DFT results

r²SCAN run on InP3O9 in Cc finished: ε(0) = 5.5
r²SCAN run on SrSiN2 in P21/c finished: ε(0) = 14.5
r2SCAN and r2SCAN+rVV10 run on triclinic KSbSe2 in P-1 finished: ε(0) = 25.7
r2SCAN and HSE06 run on rhombohedral potassium hexafluoroiridate(V) in R-3 finished: ε(0) = 5.5
r2SCAN and r2SCAN+rVV10 run on trigonal ordered MgTe0.8S0.2 in P3m1 finished: ε(0) = 7.4
r2SCAN+U and HSE06 run on rhombohedral ZnCrTiP3O12 in R3c finished: ε(0) = 10.6
r2SCAN+U and HSE06 run on rhombohedral MnZnCa3O6 in R-3c finished: ε(0) = 14.9
r²SCAN run on orthorhombic ScAgSe2 in P212121 finished: ε(0) = 21.6